## clean anatase TiO2(101) surface, ordered monolayer of the phosphonic acid C11H23O3P (R-PO(OH)2 → RPO3H* + H*, R = undec-10-enyl, H* on a surface anion), 3.45 molecules per nm², 2 per cell
optB88-vdW on rev-vdW-DF2 geometries results
remark: this kind of calculation missed its lab check; such changes were mostly too negative
ΔΦ (vacuum level shift, no band bending): -0.92 eV

## non-crystalline In–Ga–Zn oxide with [In]:[Ga]:[Zn] = 4:2:3, O atom (bonded to 3 In and 1 Zn; 2.55 Å from the defect) at an O vacancy holding one H (charge -1; as H on metal; the missing O was bonded to 3 In and 1 Zn; nearest metals In at 2.0 Å, In at 2.0 Å, Zn at 2.3 Å, In at 2.7 Å and Zn at 3.2 Å)
r²SCAN results
remark: such values missed their lab check; a learned potential made the glass; it may ionize in a larger cell; metals trap two of the electrons, and in HSE06 such forms are almost never as stable as charge +1
¹⁷O quadrupole coupling C_Q (eQV_zz/h): 2.52 MHz
ηQ: 0.43

## a-SiO2 (4.1 Si-CH3/nm²), etch step (*O)2Si(CH3)2 + HF(g) + NH3(g) → (*O)SiF(CH3)2 + *OH + NH3(g) (HF breaking the Si-O back bond, with NH3 as the proton's relay), at the Si that starts bonded to O at 1.64, O at 1.65, C at 1.84 and C at 1.85 Å, whose 1.64 Å bond breaks, 1.45 nm² cell
rev-vdW-DF2//r2SCAN+rVV10 results
remark: not checked against measurements; a better way to the gas may need less; may include the release of crowding strain; one patch of a glass that a learned potential made; one site of one small amorphous model
desorption energy of the gas-phase product: 0.65 eV

## bare a-HfO2 surface, Cl atom (in Cl3Hf; bonded to Hf; Cl-Hf 2.35 Å) of reacted HfCl4 (split into Cl3Hf (on Hf and O) and Cl (on Hf)), coverage 0.84 per nm²
r2SCAN ΔSCF on r2SCAN+rVV10 geometries results
remark: its lab check passed, but had no case like this; one small patch, and a learned potential made the glass; other products may be lower
Cl 2p3/2 binding energy (referenced to the vacuum level of the adsorbate-free surface, calibrated to one measured line): 203.75 eV

## Li diffusion in fcc Rh (bulk)
RPBE results
remark: the same calculation in r2SCAN missed its lab check
Em of the substitutional Li–Rh vacancy pair: 1.55 eV
migration barrier of the Li interstitial or interstitialcy: 1.52 eV

## interstitial oxygen near the interface between Si2N2O and Si(001), 0.3 Å into the Si from interface 2, bonded to 2 Si at charge 0, bonded to 2 Si at charge -2, Fermi level at the VBM of Si, against O2 molecules
HSE results
remark: one site in one model; the defect moves or rebonds away from this site; not checked against measurements
formation energy for a defect charge of -2: -0.41 eV

## beta-Si3N4 [P63/m], Pd on Si's site, charge 0, spin 1, about C1 symmetry, nucleus: N with 2 Si at 1.72 to 1.73 Å and 1 Pd at 1.98 Å, 1.98 Å from the atom with the most spin
PBEsol on HSE06 geometries results
remark: the ground state is unsure; the sign means little, as η is near 1
¹⁴N nuclear quadrupole coupling constant: 2.94 MHz

## interstitial Si near the interface of SiO2 on Si(001) (model 3), 2.3 Å into the amorphous SiO2 from interface 1, bonded to 2 O + 2 Si at charge +2, bonded to 3 Si at charge -2, Fermi level at the VBM of Si, against Si
HISS results
remark: one site in one model; its depth differs with its charge; not checked against measurements
formation energy for a defect charge of -1: 3.36 eV
formation energy for a defect charge of -2: 6.00 eV